Calculated properties

We ran DFT-HSE06 on MgGeN2 (I-42d) (temperature: 300, grain: 20) and found that its HSE06 κph(300 K) along the crystallographic c axis from the Peierls–Boltzmann equation is 72.50 W m⁻¹ K⁻¹.